ωB97M-V/SMD//B3LYP-D4 predicts that aqueous H3PO4 + Al(OH)2(H2O)-PH2 (AlP cluster model), fourth transition state of Al-P bond cleavage (3 further explicit waters, etchant at 1 mol/L, a path on which the metal first binds the new group; at this point: Al-P breaks) has an Al–P(leaving group) Wiberg bond index of 0.26, an IAO-derived charge of the aluminum center of 1.42 e and an IAO-derived partial atomic charge on the P being displaced of 0.15 e. DFT-r2SCAN predicts that an In atom (bonded to 5 O; 2.76 Å from the defect) at interstitial H (charge -1; as a hydroxyl; nearest metals Zn at 2.6 Å, In at 2.8 Å, Ga at 2.8 Å, In at 2.8 Å and Zn at 2.9 Å) in amorphous In-Ga-Zn oxide (In:Ga:Zn = 3:1:2) (remark: not checked against measurements; a learned potential made the glass; it may ionize in a larger cell; metals trap two of the electrons, and in HSE06 such forms are almost never as stable as charge +1; without the cell's charged background, about 0.2 eV higher per unit of positive charge; with the core hole its sign may differ) has an initial-state chemical shift of the In 1s binding energy from its mean in the defect-free film of 0.05 eV and an In 1s binding energy shift without final-state effects, relative to the same atom in the absence of the defect of -0.01 eV. DD-RSH-CAM predicts that interstitial Ag in rhombohedral Bi2Se3 (R-3m) (remark: a lower state may be missing; this method missed its lab check) has a most positive stable charge of 1 e and a lowest stable charge state of 0.00 e. r2SCAN+rVV10 on rev-vdW-DF2 geometries predicts that an ordered monolayer of the phosphonic acid C12H27O3P (R-PO(OH)2 → RPO3H* + ½ H2, R = dodecyl) on bare θ-TaN(0001), ending in Ta (remark: this kind of calculation missed its lab check; at one density or more, a head's P has sunk onto the metal, so it's no plain phosphonate; at one density or more, a packing with broken molecules is lower, so the layer may not last; at one density or more, a proton has passed between the heads, so the equation gives their average form; at one density or more, a packing that reacted further is lower, so the layer may not last) has a most stable coverage by energy per molecule (among 3.36, 3.84 and 4.48) of 3.84 molecules/nm². harmonic transition-state theory on RPBE//rev-vdW-DF2 predicts that the reaction Al(Me-amd)(CH3)2* → Al(CH3)2* + Me-amd* on Al/Ru-terminated RuAl(110) (Me-amd: N,N'-dimethylacetamidinate) (remark: further bonds break past the saddle) has a log₁₀ of the forward rate constant kf (s⁻¹) at 200 °C of 12.6, a log₁₀ of the forward rate constant kf (s⁻¹) at 300 °C of 12.6, a log₁₀ of the forward rate constant kf (s⁻¹) at 400 °C of 12.7, a log10 of the backward rate constant in site⁻¹ s⁻¹ at 300 °C and unit coverages of 6.1 and a log10 of the probability of reaction per surface impingement from the gas at 300 °C of -9.4. DFT-HSE06 gives Bi incorporated on the Ga sublattice in zinc blende gallium arsenide (net spin moment: 0 μB for charge +2, 1 μB for charge +1) (remark: such energies were too low in their lab check) an Eem^vert (e⁻ capture, initial q = +2) of 0.88 eV, an E_abs for electron photoemission to the conduction band from q = +1 (vertical) of 1.14 eV, a vertical emission energy for recombination of a valence band hole with the defect in charge state +1 of 0.21 eV and a vertical excitation energy from the VBM to the defect level, initial charge state +2 of 0.46 eV. DFT-HSE06 predicts that Y incorporated on the Zr sublattice in ordered Hf0.5Zr0.5O2 (Pc, #7) (polar orthorhombic structure, Hf and Zr in alternate (001) atomic planes, charge +1, spin quantum number 1, close to C1 point symmetry) (remark: a lower, rearranged state exists) has a total spin population on the Hf atoms of -0.04 electrons, a total spin population on the O atoms of 2.08 electrons, a total spin population on the Y atoms of -0.01 electrons and a total spin population on the Zr atoms of -0.03 electrons. r2SCAN on r2SCAN+rVV10 geometries gives a C atom (bonded to 3 H and N; one of 6 alike) of intact adsorbed ZrCp(NMe2)3 on clean Ge(100)-p(2×2) surface with asymmetric dimers (surface coverage 0.78 nm⁻²) a ground-state q_Bader(C) of 0.27 e, a final-state partial charge on C from Bader analysis, including the charge of the core hole of -0.81 e, an increase in the adsorbate's Bader electron population with the core hole (an overestimate of the charge transfer) of 0.20 and a spread of initial-state C 1s binding-energy shifts over like sites (maximum minus minimum) of 0.54 eV.